Within r2SCAN, Sc9Re12Ir8N6 [P312] is found to have a V/N of 14.0 A^3/atom.

ScHO [R-3m] was studied in HSE06, where its lattice thermal conductivity κ_a at 300 K (Boltzmann transport, HSE06 hybrid functional) equals 8.52 W/(m·K), its κ_lat along the b axis at 300 K from the phonon Boltzmann equation in HSE06 equals 8.52 W/(m·K), its BTE-predicted c-direction phonon thermal conductivity κ_ph at 300 K in HSE06 equals 6.79 W/(m·K), its Λ at κ_cum/κ_L = 0.5 (HSE06 phonon BTE, 300 K) equals 22.5 nm, its average lattice thermal conductivity without isotope scattering at 300 K from the Boltzmann transport equation using HSE06 equals 7.95 W/(m·K) and its fraction of the scattering of heat-carrying phonons arising from four-phonon (4ph) processes in an HSE06 Boltzmann transport calculation at 300 K equals 6.0 %.

the Ag2Ge2Sb2Se5S (010) surface [Pc] was studied in r2SCAN, where its surface energy per unit area equals 0.21 J m-2.

Within HSE06, MgIn2GeP4 [I-42m] is found to have a net magnetic moment μ of 0.00 μB/atom.

The (111) surface of TbTeF [P213] was studied in r2SCAN, where its surface energy per unit area equals 0.58 J m-2.

the Mg2GaSbN4 (100) surface [I-4] was studied in r2SCAN, where its surface energy per unit area equals 2.64 J m-2.

WTeSe [P63mc] was studied in r²SCAN+rVV10, where its hole effective mass in the heaviest direction equals 1.27 m_e, its energy separation to the next band at the valence band maximum equals 0.61 eV, its closest approach in energy of the top valence band to the next lower band around the VBM equals 0.21 eV and its depth of the highest opposite-spin valence state below the valence band maximum equals 0.00 eV.

KNa4Ca4(AsO4)4F [P1] was studied in r2SCAN, where its K_0 equals 69 GPa.